1. MnPt2Se6 (manganese platinum selenide) [C2/m, #12]: r2SCAN+rVV10 density 7.58 g/cm³, energy above competing phases 23 meV/atom, cohesive energy 4.05 eV/atom
2. KBiO2 [C2/c]: r2SCAN meta-GGA density 6.09 g/cm³, energy above competing phases -42 meV/atom, cohesive energy 3.68 eV/atom
3. Hf4TiN4 (hafnium titanium nitride) [I4/m, #87]: r2SCAN meta-GGA density 12.14 g/cm³, energy above competing phases 52 meV/atom, cohesive energy 7.24 eV/atom, states at Fermi level 0.38 per eV per atom
4. germanium(IV) selenide [P42/nmc, #137]: r2SCAN+rVV10 density 4.99 g/cm³, energy above competing phases 31 meV/atom, cohesive energy 3.43 eV/atom; vs experimental value: GeSe2 (layered, α-GeS2 type, P21/c): density = 4.39 g/cm³; GeSe2 (phase not stated): cohesive energy = 3.14 eV per atom (heats of formation)